Computed values

compound, system, functional, remark, optical dielectric constant ε_opt (E ∥ a), optical dielectric constant along the b axis, optical permittivity ε_∞ along c
rutile-phase TiO2, "(100) film at +2% biaxial strain, space group Pnn2, the ideal rutile cell's axes", LDA, the same calculation in PBEsol on the r2SCAN+rVV10 structure missed its lab check, 7.39, 7.74, 8.89
"SrTiO3/SrHfO3 superlattice (perovskite structure, (111) orientation)", "space group P21/c, 1 then 1 cation planes repeated, stress-free, pseudocubic axes c ≥ b ≥ a", LDA, the same calculation in PBEsol on the r2SCAN+rVV10 structure missed its lab check, 5.24, 5.27, 5.27